First-principles data

According to SevenNet-l3i5 (machine-learned potential), a neutral Zr vacancy (8-fold site) in ScZr3Sn2 in P-4m2 (24-atom cell, from the pure elements) has a formation energy E_f of 1.00 eV.

At the r2SCAN+D3(BJ) level, a neutral Se vacancy (site 5 of 7) in InGa7TeSe7 in P1 (32-atom cell, from the pure elements) (remark: doubtful: it includes the strain energy of another functional's geometry) shows a formation energy E_f of 3.51 eV.

At the revTPSS level, a neutral palladium vacancy (VPd) (12-fold site) in ZrPd₅Ga intermetallic in #123 (supercell size: 28 atoms, reference: pure elements) (remark: doubtful: it includes the strain energy of another functional's geometry) shows a formation energy E_f of 2.58 eV.

At the optB88-vdW level, a neutral rhodium vacancy (VRh) (site 1 of 3) in Y₄Rh₃Pd intermetallic in #123 (supercell size: 32 atoms, reference: pure elements) (remark: doubtful: it includes the strain energy of another functional's geometry) shows a formation energy E_f of 1.74 eV.

According to r2SCAN, a neutral mercury vacancy (VHg) (site 1 of 2) in CdHg₂Zn₃S₆ (cadmium mercury zinc sulfide) in #156 (supercell size: 48 atoms, reference: pure elements) (remark: doubtful) has a formation energy E_f of 2.21 eV.

According to HSE06, a neutral Si vacancy in Ti6Ge2Si in P31m (54-atom cell, from the pure elements) (remark: doubtful: it includes the strain energy of another functional's geometry) has a formation energy E_f of 3.29 eV.

According to HSE06, a neutral oxygen vacancy (VO) (site 7 of 8) in Sc₂GeO₅ in #15 (supercell size: 48 atoms, reference: pure elements) has a formation energy E_f of 6.77 eV.

At the MS0 level, a neutral titanium vacancy (VTi) in TiS₂ (titanium(IV) sulfide) in #87 (S-rich limit, 36-atom supercell) (remark: doubtful: it includes the strain energy of another functional's geometry) shows a formation energy E_f of 2.31 eV.